First-principles data

[r2SCAN] Pt2AuSi4 in R-3m: electronic density of states at the Fermi level N(EF) = 0.23 per eV per atom